formula & space group & theory & cell volume per atom [Å3/atom] \\
\hline
Ba2Ca3O5 & C2/m, No. 12 & DFT (r2SCAN) & 16.6 \\
V2MoO4 & Imma & r²SCAN+U & 11.5 \\